DFT results

| formula | symmetry | case | method | remark | isotropic ²⁹Si hyperfine coupling a [MHz] | axial ²⁹Si hyperfine coupling b (A∥ = a + 2b) [MHz] |
|---|---|---|---|---|---|---|
| 3C-silicon carbide | F-43m | (B_Si + C_Si) complex, 3C polytype, charge 0, spin 1/2, about Cs symmetry, nucleus: Si with 4 C at 1.88 to 1.92 Å, 4.32 Å from the atom with the most spin | HSE06 | the isotropic part lacks core polarization | -11.4 | -1.90 |
| silicon | - | (Se_Si + F_i) complex, charge 0, spin 1/2, about Cs symmetry, nucleus: Si with 3 Si at 2.34 to 2.35 Å and 1 Se at 2.42 Å, with the most spin, mean of 2 alike | HSE06 | probably depends on the cell's size; sensitive to the k-mesh; the isotropic part lacks core polarization | -6.08 | -6.47 |
| monoclinic ZrO2 | P21/c | Ge on Zr's site next to Si on Zr's site, charge +1, spin 1/2, about C1 symmetry, nucleus: Si with 4 O at 1.64 to 1.68 Å, part of the defect, 2.84 Å from the atom with the most spin | DD-PBE0 on HSE06 geometries | the isotropic part lacks core polarization | 17.8 | 0.69 |
| beta-silicon nitride | P6_3/m | substitutional vanadium on the Si site, charge -2, spin 3/2, about Cs symmetry, nucleus: Si with 4 N at 1.65 to 1.77 Å, 3.0 Å from the atom with the most spin, mean of 2 alike | DD-PBE0 on HSE06 geometries | the isotropic part lacks core polarization | -9.82 | -0.76 |
| argutite (germanium dioxide) | - | (Si_Ge + V_Ge) complex, charge -3, spin 1/2, about C1 symmetry, nucleus: Si with 6 O at 1.76 to 1.81 Å, part of the defect, 1.8 Å from the atom with the most spin | DD-PBE0 on HSE06 geometries | the isotropic part lacks core polarization | 24.6 | -0.80 |
| sinoite (disilicon dinitride oxide) | - | Co_Si, charge -1, spin 2, about C1 symmetry, nucleus: Si with 1 O at 1.63 Å and 3 N at 1.68 to 1.73 Å, 3.01 Å from the atom with the most spin | PBEsol on HSE06 geometries | the isotropic part lacks core polarization | 2.17 | -0.31 |
| indium phosphide | - | (O_P + Si_In) complex, charge +1, spin 1/2, about Cs symmetry, nucleus: Si with 1 O at 1.62 Å and 3 P at 2.30 to 2.37 Å, part of the defect, 4.22 Å from the atom with the most spin | HSE06 | this charge is never the stable one; the isotropic part lacks core polarization | -14.0 | -2.12 |
| HfSiO4 | I41/amd | Sn on Hf's site, charge +1, spin 1/2, about C1 symmetry, nucleus: Si with 4 O at 1.61 to 1.66 Å, 2.94 Å from the atom with the most spin | DD-PBE0 on HSE06 geometries | the isotropic part lacks core polarization | 12.4 | -0.54 |
| ZrSiO4 | I41/amd | N on O's site, charge +2, spin 1/2, about C1 symmetry, nucleus: Si with 3 O at 1.59 to 1.60 Å and 1 N at 1.83 Å, 1.83 Å from the atom with the most spin | HSE06 | a lower, rearranged state exists; the isotropic part lacks core polarization | 22.3 | 0.12 |
| zinc-blende SiGe | - | Se_Si, an ordered alloy, charge +1, spin 1/2, about Td symmetry, nucleus: Si with 4 Ge at 2.40 Å, 5.92 Å from the atom with the most spin, mean of 12 alike | HSE06 | the isotropic part lacks core polarization | -13.2 | -0.63 |
| quartz (silica) | P3_221 | (Zr_Si + O_i) complex, charge +1, spin 1/2, about C1 symmetry, nucleus: Si with 4 O at 1.60 to 1.62 Å, 3.61 Å from the atom with the most spin | DD-PBE0 on HSE06 geometries | the isotropic part lacks core polarization | 0.70 | -0.30 |